Calculated properties

At the SevenNet-0 (machine-learned potential) level, BaYBS₄ [C2/m, No. 12] shows a B_0 of 42 GPa.

According to PET-MAD-S 1.6 (machine-learned potential), Ta2Nb2CN [P3m1] (remark: without LO-TO splitting) has a maximum zone-center phonon frequency (no LO-TO splitting) of 596 cm^-1.